First-principles data

Ag2Au2In in C2/c, (112) surface by r2SCAN -> surface energy γ 0.75 J/m2
Sc3BiTe2 in Immm, orthorhombic by r2SCAN+rVV10 -> K_0 68 GPa
tetragonal arsenic(V) oxide by HSE06 -> total magnetic moment per atom 0.00 μ_B/atom
Ir2AsO6 in C2/m, monoclinic, (001)-oriented surface by r2SCAN+rVV10 -> surface energy γ 0.39 J/m2
GeSiO4 in I-4, tetragonal by HSE06 -> total magnetic moment per atom 0.00 μ_B/atom
aluminium tantalate in C2/m, monoclinic by HSE06 -> smallest vertical energy difference, up to 5 eV, between the electron band and the next band near the conduction band edge in HSE06 0.39 eV
TiV2O6 in Cm by r2SCAN+U+rVV10 -> heat of formation -2.65 eV atom⁻¹
InSbSi2Te6 in R3 by r2SCAN+rVV10 -> mean atomic volume 31.7 Å^3/atom
Cr3Si-type Nb3Si, isolated Zr impurity by r2SCAN -> solution energy of Zr relative to its pure element -0.40 eV, enthalpy of solution of Zr at saturation 0.06 eV, volume change per Zr solute atom 8.9 Å³
Zr2Pa in Cmcm, orthorhombic, (100)-oriented surface by r2SCAN+rVV10 -> vacuum work function 3.40 eV
Cu2ZnGeTeS3 in Cm, (110) surface, against: water by r2SCAN+rVV10 (remark: from the mean of two unlike faces) -> ionisation potential from a semi-local functional 4.85 eV, E_vac − E_CBM (semilocal DFT) 4.39 eV
YPd5Sb in P4/mmm by r2SCAN -> mass density 9.74 g/cc, formation energy ΔE_cp relative to the most competing phases 6 meV/atom, atomisation energy per atom 4.58 eV atom⁻¹, electronic density of states at the Fermi level N(E_F) 0.23 per eV per atom